{"compound": "MoS2 multilayer with 4 layers in AbA BaB AbA BaB registry", "system": "stacking notation starts at the bottom, capitals mark anions", "method": "rev-vdW-DF2", "remark": "not checked against measurements", "⟨φ⟩_2 − ⟨φ⟩_1 (layer averages of the electrostatic potential at the atoms, numbered from the lowest layer) [mV]": 8.7, "⟨φ⟩_3 − ⟨φ⟩_2 (layer averages of the electrostatic potential at the atoms, numbered from the lowest layer) [mV]": 0.0, "⟨φ⟩_4 − ⟨φ⟩_3 (layer averages of the electrostatic potential at the atoms, numbered from the lowest layer) [mV]": -8.7}
{"compound": "3-layer stack of GaSe in AbbA CaaC AbbA stacking", "system": "stacking notation starts at the bottom, capitals mark anions", "method": "optB86b-vdW", "remark": "not checked against measurements", "⟨φ⟩_2 − ⟨φ⟩_1 (layer averages of the electrostatic potential at the atoms, numbered from the lowest layer) [mV]": 34.3, "⟨φ⟩_3 − ⟨φ⟩_2 (layer averages of the electrostatic potential at the atoms, numbered from the lowest layer) [mV]": -34.3}
{"compound": "5-layer stack of BN in Ab Bc Ca Ac Ba stacking", "system": "stacking notation starts at the bottom, capitals mark anions", "method": "DFT (LDA)", "remark": "not checked against measurements", "⟨φ⟩_2 − ⟨φ⟩_1 (layer averages of the electrostatic potential at the atoms, numbered from the lowest layer) [mV]": 163.3, "⟨φ⟩_3 − ⟨φ⟩_2 (layer averages of the electrostatic potential at the atoms, numbered from the lowest layer) [mV]": 145.3, "⟨φ⟩_4 − ⟨φ⟩_3 (layer averages of the electrostatic potential at the atoms, numbered from the lowest layer) [mV]": -0.1, "⟨φ⟩_5 − ⟨φ⟩_4 (layer averages of the electrostatic potential at the atoms, numbered from the lowest layer) [mV]": -160.9}
{"compound": "3-layer WSe2 with AbA CaC AcA stacking", "system": "stacking notation starts at the bottom, capitals mark anions", "method": "HSE06 on r2SCAN+rVV10 geometries", "remark": "not checked against measurements", "⟨φ⟩_2 − ⟨φ⟩_1 (layer averages of the electrostatic potential at the atoms, numbered from the lowest layer) [mV]": 51.0, "⟨φ⟩_3 − ⟨φ⟩_2 (layer averages of the electrostatic potential at the atoms, numbered from the lowest layer) [mV]": -6.9}